Relaxed structures from a DFT study of the gas-phase protolysis SiF2(NH2)2 + NH3 → SiF(NH2)3 + HF

They can include metastable forms and fragments. Learned potentials proposed many of the starting structures.

The products' complex (2 F, 7 H, 3 N and 1 Si atoms, singlet), relaxed in ωB97X-D3(BJ):
13
pbc="F F F"
N -1.362 -0.665 0.076
H -1.966 -0.086 -0.491
H -1.791 -1.531 0.361
Si 0.312 -0.491 -0.018
N 1.01 -1.227 1.341
H 0.606 -1.17 2.261
H 1.943 -1.604 1.338
F -1.572 1.795 -1.727
F 1.079 -1.143 -1.267
N 0.567 1.215 -0.317
H 0.46 1.819 0.49
H 1.441 1.44 -0.776
H -0.726 1.649 -1.272
